Compound	Space group	System	Method	Remark	Result
D023 HfAl3	I4/mmm	(100) surface, 8.0 Å film	GGA-PBE	-	work function 4.26 eV
monoclinic CaMgO4	No. 14	(0 0 1)-oriented surface, film 10.3 angstroms in thickness	r²SCAN	doubtful: it includes the strain energy of another functional's geometry	surface energy 0.73 J/m²
α-Cl3Ti	-	two-dimensional (2D) nanosheet, 1L	rev-vdW-DF2	-	density of states within about 0.2 eV of the Fermi level 0.702 states/eV per atom; spin polarisation near the Fermi level 99.94 %; largest spin moment on one atom 0.834 μB
hexagonal C2WZr	No. 187	-	PET-OMAD-S (machine-learned potential)	-	shear modulus (Hill average) 129.6 GPa; Young's modulus (Hill average) 332.8 GPa; elastic constant C11 439.7 GPa; elastic constant C12 135.9 GPa; elastic constant C13 145.0 GPa; elastic constant C33 602.1 GPa